Simulation summary

When an ordered monolayer of the thiol C10H5F17S (R-SH → RS* + H*, R = 1H,1H,2H,2H-perfluorodecyl, H* on a surface anion) on adsorbate-free AlN(10-10) (1-molecule cell, 2.16 molecules/nm²) is calculated with rev-vdW-DF2 (remark: this kind of calculation missed its lab check; such changes were mostly too negative), the vacuum level shift ΔE_vac on coating, excluding band bending is -0.63 eV.
We ran BEEF-vdW on rev-vdW-DF2 geometries on an ordered monolayer of the sulfonic acid C4H10O3S (R-SO3H → RSO3* + ½ H2, R = butyl) on Ni(111) (clean surface) (1-molecule cell, 3.21 molecules/nm²) (remark: this kind of calculation missed its lab check; such changes were mostly too negative) and found that its WF shift vs. uncoated substrate is 0.09 eV.
When an ordered monolayer of the sulfonic acid C18H38O3S (R-SO3H → RSO3* + ½ H2, R = octadecyl) on W(110) (clean surface) (2-molecule cell, 4.04 molecules/nm²) is calculated with optB88-vdW on rev-vdW-DF2 geometries (remark: this kind of calculation missed its lab check; such changes were mostly too negative; noisy by about 0.05 eV; its size may be too small, as electrons may leak into the layer), the WF shift vs. uncoated substrate is -3.28 eV.
When an ordered monolayer of the sulfonic acid C6H6O3S (R-SO3H → RSO3* + H*, R = phenyl, H* on a surface anion) on bare MgO(100) (3.25 molecules per nm², 2 per cell) is calculated with optB88-vdW on rev-vdW-DF2 geometries (remark: this kind of calculation missed its lab check; such changes were mostly too negative), the vacuum level shift ΔE_vac on coating, excluding band bending is -0.53 eV.
When an ordered monolayer of the phosphonic acid C6H7O3P (R-PO(OH)2 → RPO3H* + ½ H2, R = phenyl) on Rh(111) (clean surface) (1-molecule cell, 3.22 molecules/nm²) is calculated with r2SCAN+rVV10 on rev-vdW-DF2 geometries (remark: this kind of calculation missed its lab check; such changes were mostly too negative), the WF shift vs. uncoated substrate is -1.57 eV.
We ran r2SCAN+rVV10 on rev-vdW-DF2 geometries on an ordered monolayer of the phosphonic acid C6H7O3P (R-PO(OH)2 → RPO3* + H2, R = phenyl) on adsorbate-free NiAl(110) (2-molecule cell, 3.46 molecules/nm²) (remark: this kind of calculation missed its lab check; such changes were mostly too negative; the molecules pull a cation off the surface, and may etch it) and found that its WF shift vs. uncoated substrate is -1.96 eV.
When an ordered monolayer of the alcohol C12H26O (R-OH → RO* + ½ H2, R = dodecyl) on Ag(111) (clean surface) (2-molecule cell, 3.97 molecules/nm²) is calculated with rev-vdW-DF2 (remark: this kind of calculation missed its lab check; such changes were mostly too negative), the WF shift vs. uncoated substrate is -0.87 eV.
When an ordered monolayer of the carboxylic acid C12H24O3 (R-COOH → RCOO* + H*, R = 11-hydroxyundecyl, H* on a surface anion) on pristine (10-10) surface of wurtzite ZnO (2-molecule cell, 3.98 molecules/nm²) is calculated with rev-vdW-DF2 (remark: this kind of calculation missed its lab check; such changes were mostly too negative), the vacuum level shift ΔE_vac on coating, excluding band bending is -1.26 eV.
When an ordered monolayer of the carboxylic acid C9H18O2 (R-COOH → RCOO* + ½ H2, R = octyl) on Re(0001) (clean surface) (1-molecule cell, 5.08 molecules/nm²) is calculated with rev-vdW-DF2 (remark: this kind of calculation missed its lab check; such changes were mostly too negative), the WF shift vs. uncoated substrate is -1.85 eV.
We ran optB88-vdW on rev-vdW-DF2 geometries on an ordered monolayer of the alcohol C8H18O (R-OH → RO* + H*, R = octyl, H* on a surface anion) on bare tetragonal SrTiO3(001), SrO-ended (3-molecule cell, 4.95 molecules/nm²) (remark: this kind of calculation missed its lab check; such changes were mostly too negative) and found that its vacuum level shift ΔE_vac on coating, excluding band bending is 1.89 eV.
We ran BEEF-vdW on rev-vdW-DF2 geometries on an ordered monolayer of the alcohol C4H10O (R-OH → RO* + ½ H2, R = butyl) on Pt(111) (clean surface) (2-molecule cell, 4.28 molecules/nm²) (remark: this kind of calculation missed its lab check; such changes were mostly too negative) and found that its WF shift vs. uncoated substrate is -0.87 eV.
We ran r2SCAN+rVV10 on rev-vdW-DF2 geometries on an ordered monolayer of the amine C4H11N (R-NH2 → RNH2*, R = butyl) on adsorbate-free ZrN(100) (2-molecule cell, 3.82 molecules/nm²) (remark: this kind of calculation missed its lab check; such changes were mostly too negative) and found that its WF shift vs. uncoated substrate is -1.12 eV.
We ran rev-vdW-DF2 on an ordered monolayer of the silanetriol C4H12O3Si (O-H* + R-Si(OH)3 → O-Si(OH)2R* + H2O, R = butyl) on hydroxylated m-HfO2(-111), 2.3 terminal OH nm⁻² and 2.3 bridging OH nm⁻² (2-molecule cell, 4.58 molecules/nm²) (remark: this kind of calculation missed its lab check; such changes were mostly too negative; the silanes aren't cross-linked) and found that its vacuum level shift ΔE_vac on coating, excluding band bending is -1.01 eV.
When an ordered monolayer of the phosphonic acid C10H6F17O3P (R-PO(OH)2 → RPO3H* + H*, R = 1H,1H,2H,2H-perfluorodecyl, H* on a surface anion) on uncoated hexagonal La2O3 (0001) (1-molecule cell, 2.49 molecules/nm²) is calculated with optB88-vdW on rev-vdW-DF2 geometries (remark: this kind of calculation missed its lab check; such changes were mostly too negative; protons moved, so the layer isn't quite the equation's product; includes a rearrangement of the surface), the vacuum level shift ΔE_vac on coating, excluding band bending is -0.30 eV.
When an ordered monolayer of the carboxylic acid C9H18O2 (R-COOH → RCOO* + ½ H2, R = octyl) on adsorbate-free RuAl(110) (2-molecule cell, 5.32 molecules/nm²) is calculated with optB88-vdW on rev-vdW-DF2 geometries (remark: this kind of calculation missed its lab check; r2SCAN+rVV10's magnetism here may be an artefact; such changes were mostly too negative; noisy by about 0.05 eV), the WF shift vs. uncoated substrate is -1.36 eV.
We ran BEEF-vdW on rev-vdW-DF2 geometries on an ordered monolayer of the carboxylic acid C12H24O2 (R-COOH → RCOO* + H*, R = undecyl, H* on a surface anion) on pristine (110) surface of rutile SnO2 (1-molecule cell, 2.33 molecules/nm²) (remark: this kind of calculation missed its lab check; sensitive to the slab's thickness; such changes were mostly too negative) and found that its vacuum level shift ΔE_vac on coating, excluding band bending is -1.92 eV.